DFT (LDA) predicts that α-cristobalite germanium(IV) oxide in #92 has a mean electron mass of 0.44 electron masses.
PBE+D3(BJ) predicts that AgP₂SbSe₆ in #5 (remark: doubtful) has a mean electron mass of 0.51 electron masses.
DFT-PBE predicts that CdZnSnO4 in Pmc21 has a mean electron mass of 0.17 electron masses.
DFT-r2SCAN predicts that InAl5P6 in Cm (remark: doubtful) has a mean electron mass of 0.33 electron masses.
DFT-PBEsol gives BaSc₂Si₂O₈ in #147 a mean electron mass of 0.54 electron masses.
DFT (LDA) predicts that K2NiF4-type calcium orthosilicate (under biaxial strain of +2% in the (110) plane) has a mean electron mass of 0.62 electron masses.
revTPSS gives ordered Ge₀.₅Si₀.₅O₂ in #82 (under biaxial strain of +2.4% in the (110) plane) a mean electron mass of 0.56 electron masses.
revPBE+D3(BJ) gives CuPt-ordered In₀.₅Ga₀.₅P a mean electron mass of 0.10 electron masses. As measured, In0.5Ga0.5P (partially ordered, R3m) has an electron mass of 0.08 m_e (film, from linear shift of interface free-electron to acceptor line in GaAs/In0.5Ga0.5P heterostructure, magneto-photoluminescence).